We ran optB86b-vdW on a sheet of BiSbSe2Te (-2% biaxial strain in its plane) and found that its EA is 4.7 eV.

We ran rSCAN on an atomically thin sheet of copper monobromide (with the lattice vectors of CuI) and found that its EA is 3.4 eV.

We ran PBE on an atomically thin sheet of copper monoiodide and found that its EA is 2.7 eV.

When an atomically thin sheet of WSSe is calculated with LDA (remark: doubtful), the EA is 4.2 eV.

When an atomically thin sheet of Zr2Se3S (biaxial strain ε∥ = -1.5%) is calculated with PBE, the EA is 5.3 eV.

We ran LAK on a sheet of AgInI2 (+1.6% uniaxial strain along a shortest lattice vector, other dimensions held) and found that its EA is 3.2 eV.

We ran HSE06 on an atomically thin sheet of Bi2ScSbSe2Te4 (biaxial strain ε∥ = +3%) (remark: doubtful) and found that its EA is 4.8 eV.

When an atomically thin sheet of PbPS3 (biaxial strain ε∥ = +4%) is calculated with HSE06, the EA is 4.3 eV.

When a sheet of GaTe is calculated with LDA, the EA is 4.0 eV.

We ran r²SCAN on an atomically thin sheet of Sb2Te2S and found that its EA is 4.2 eV.

When an atomically thin sheet of gallium monoselenide is calculated with PBEsol, the EA is 3.7 eV.

When an atomically thin sheet of Hf4S5Se3 is calculated with PBE, the EA is 5.1 eV.

We ran PBEsol+D3(BJ) on an atomically thin sheet of BiSbTe3 and found that its EA is 4.1 eV.

When a sheet of ZnCl2 is calculated with r²SCAN, the EA is 2.8 eV.

When an atomically thin sheet of ZrPtS2Se2 is calculated with r²SCAN (remark: doubtful), the EA is 5.0 eV.

We ran PBEsol on an atomically thin sheet of Sb2SeTe2 (biaxial strain ε∥ = +0.75%) (remark: doubtful) and found that its EA is 4.8 eV.

We ran LDA on a sheet of Ga4SeS3 (+1.6% uniaxial strain in its plane, at right angles to a shortest lattice vector) (remark: doubtful) and found that its EA is 4.1 eV.

We ran r²SCAN on an atomically thin sheet of zinc monoxide and found that its EA is 3.0 eV.

When a sheet of SnGeO2 (-1.2% uniaxial strain along a shortest lattice vector) is calculated with PBE, the EA is 2.5 eV.

When an atomically thin sheet of TiSnTeSSe2 (biaxial strain ε∥ = +0.5%) is calculated with HSE06 (remark: doubtful: the step to a band edge, which was taken from another method's bands, may not hold here), the EA is 5.6 eV.

We ran HSE03 on an atomically thin sheet of HfTiS2Se2 (biaxial strain ε∥ = -1.6%) and found that its EA is 5.3 eV.

When an atomically thin sheet of Mo2SSe3 (uniaxial strain εxx = +1%, x ∥ shortest lattice vector) is calculated with HSE06 (remark: doubtful), the EA is 3.8 eV.

When a sheet of Mo2SeS3 (-2.4% uniaxial strain along a shortest lattice vector) is calculated with HSE06@PBE (remark: doubtful), the EA is 3.3 eV.

When a sheet of ZrTiSn2S8 (+1.5% biaxial strain in its plane) is calculated with HSEsol, the EA is 5.7 eV.

When a sheet of InCl3 (on the lattice of InBr3) is calculated with BLYP, the EA is 5.1 eV.

We ran PBEsol+D3(BJ) on an atomically thin sheet of copper indium disulfide and found that its EA is 4.2 eV.

We ran HSE06@PBE on an atomically thin sheet of Ba3SnO4 (uniaxial strain εxx = +2%, x ∥ shortest lattice vector) (remark: doubtful) and found that its EA is 2.9 eV.

We ran PBEsol on an atomically thin sheet of AsSbSeTe2 and found that its EA is 4.2 eV.

We ran HSE06@PBE on an atomically thin sheet of Re3Te2Se2Br and found that its EA is 4.8 eV.

We ran vdW-DF-C09 on an atomically thin sheet of cadmium diiodide and found that its EA is 3.1 eV.

We ran PBE on an atomically thin sheet of germanium monophosphide and found that its EA is 3.9 eV.

We ran rSCAN on an atomically thin sheet of ZrSSe (biaxial strain ε∥ = +1%) (remark: doubtful) and found that its EA is 5.1 eV.